Simulation summary

DD-RSH-CAM gives the point defect Pd_i in HfZrO4 in P-1, #2 (chemically ordered alloy) (remark: a lower state may be missing; less sure for a partly filled d or f shell; the carriers may be the host's own; a charge may not be stable; this method missed its lab check) a (4+/3+) defect level above the top of the valence band of 0.54 eV and a (4+/3+) defect level below the bottom of the conduction band of 5.99 eV.